ThAsS (#129) by r2SCAN => net magnetization 0.00 μB per atom
VIBr2 (#2) by r2SCAN+U+rVV10 => ρ 4.63 g/cc, formation energy with respect to competing phases 16 meV per atom
Tl3AlF6 (#139) by HSE06 in a strained film (on r2SCAN's cells) => strain-induced shift in HSE06 E_g at 1% in-plane tension 68 meV
hexagonal perovskite BaVS3 by r2SCAN => ρ 4.21 g/cc, crystal binding energy relative to isolated atoms 4.75 eV per atom, DOS at the Fermi level 0.43 per eV per atom; vs experimental value: density = 4.28 g/cm³ (hexagonal, X-ray diffraction)
CrPt6Ge (#225) by PBE => net magnetization 0.38 μB per atom
LaBeZrN3 (#63) by PBE => volume 12.7 Å^3/atom
CaTiN2 (#166) by r2SCAN => theoretical E_gap 0.27 eV
BaCuO2 (Cmcm) by r2SCAN => ρ 5.97 g/cc, formation energy with respect to competing phases 21 meV per atom, crystal binding energy relative to isolated atoms 4.75 eV per atom
NaBeNbO4 (#82) by HSE06 => net magnetization 0.00 μB per atom
thortveitite-type Sc2Si2O7 by DD-r2SCANH => theoretical E_gap 8.08 eV
CdTe (#181) by r2SCAN => net magnetization 0.00 μB per atom
CaMnAsF (#129) by r2SCAN => volume 17.4 Å^3/atom
La2CoAlO6 (#14) by r2SCAN+U => volume 11.0 Å^3/atom
CaCo2O4 (Fd-3m) by r2SCAN+U => volume 10.7 Å^3/atom
AgCuF4 (#14) by r2SCAN+rVV10 => degree of spin polarisation of a current flowing in the best direction 0.0 %, largest altermagnetic splitting between spin-up and spin-down bands 0.00 eV, mean altermagnetic band splitting 0.000 eV, stabilization energy of the best altermagnetic state over the best non-altermagnetic state -51.7 meV per magnetic atom
LiAlPo2 (I-42d) by HSEsol => volume 32.1 Å^3/atom
V2SbO6 (P42/mnm) by r2SCAN+U => ρ 5.57 g/cc, formation energy with respect to competing phases -4 meV per atom
Li5BeZnGe2 (#156) by r2SCAN => bulk elastic modulus 52 GPa
Ba4Sb2O (I4mm) by r2SCAN => high-frequency dielectric constant ε_∞ (r2SCAN) 7.94
RbBeP (#11) by r2SCAN+rVV10 => theoretical direct band gap 2.13 eV
CsLiCd3O4 (#8) by r2SCAN => theoretical direct band gap 0.97 eV
Tl2O3 (Fddd) by HSE06 => theoretical direct band gap 0.61 eV; vs experimental value: Tl2O3 (avicennite, Ia-3): band gap = 1.6 eV
CaPtAu2Si (#129) by r2SCAN => bulk elastic modulus 108 GPa
C4H6S4 (#2) by r2SCAN+D4 => ρ 1.65 g/cc, formation energy with respect to competing phases 161 meV per atom
LuSBr (#129) by HSE06 => theoretical E_gap 0.91 eV
Fe2WO6 (#43) by r2SCAN+U => theoretical E_gap 1.70 eV
K2PdBr2Cl2 (C2) by an optimally tuned hybrid (PBE-based) => optimally tuned α_SR 45.4 %, mean-square spread of the Wannier orbital chosen for optimal tuning 1.68 Å²
HfTi2O6 (#162) by PBEsol, harmonic => softest optical mode frequency at q = 0 in GGA-PBEsol (negative if unstable) -30 1/cm, PBEsol wavenumber of the highest mode at q = 0 with no LO-TO correction 758 1/cm, PBEsol frequency of the softest cell-doubling mode (negative values denote imaginary modes) 34 1/cm, most negative imaginary-mode wavenumber calculated with the PBEsol functional (0 if none) -30 1/cm, upper edge of the PBEsol phonon spectrum 771 1/cm
DyBr3 (#148) by PBE (remark: 4f levels left out) => theoretical E_gap 4.31 eV
NdTl2 (Imma) by PBE (remark: 4f moments left out) => net magnetization 0.00 μB per atom
Ag2SO4 (#70) by LDA => ρ 5.78 g/cc; vs experimental value: density = 5.45 g/cm³ (orthorhombic, 302.4 K)
K5Mn3F12 (#83) by r2SCAN+U => net magnetization 0.20 μB per atom